{"formula": "ScCr2Te4", "sg": "C2/m", "xc": "r2SCAN+rVV10", "logarithmic volume derivative of the magnetic moment": 0.38, "bulk modulus under hydrostatic loading [GPa]": 52.9}
{"formula": "C19H16ClNO3", "sg": "P21", "xc": "r2SCAN+rVV10", "occupation n_2p per N atom": 1.9, "occupied N 2p band center relative to the valence band maximum [eV]": -7.87, "occupation n_3p per Cl atom": 5.1, "occupied Cl 3p band center relative to the valence band maximum [eV]": -2.93}